thermal ALD of Ru on Ru(0001) from Ru(EtCp)(dmpd), then O2, then H2, doses: 10 Pa for 2 s then 100 Pa for 10 s then 100 Pa for 10 s, with 5 s purges, dmpd: 2,4-dimethylpentadienyl by a mean-field microkinetic model on RPBE//rev-vdW-DF2 (worse than guessing on published processes) (remark: this model missed its lab check; the model has no sink for the precursor's carbon, so any that stays limits growth; etching; that may be false, as this functional puts deposition too far uphill; etching may be this functional's error) → net Ru growth per cycle (400 °C) -1.1 atoms/nm²
thermal ALD of RuSi using Ru3(CO)12 followed by SiH4 and then H2 on Ru/Si-terminated CsCl-type RuSi(110), doses: 10 Pa for 2 s then 100 Pa for 10 s then 100 Pa for 10 s, with 5 s purges by a mean-field microkinetic model on RPBE//rev-vdW-DF2 (worse than guessing on published processes) (remark: this model missed its lab check; growth from the precursor alone may be false; the model has no sink for the precursor's carbon, so any that stays limits growth; unlimited, CVD-like growth from an endless supply of gas, off the film's composition) → net Ru growth per cycle (200 °C) 5500 atoms/nm², net Si growth per cycle (200 °C) 8300 atoms/nm², net Ru growth per cycle (300 °C) 150000 atoms/nm², net Si growth per cycle (300 °C) 230000 atoms/nm², net Ru growth per cycle (400 °C) 140000 atoms/nm², net Si growth per cycle (400 °C) 210000 atoms/nm²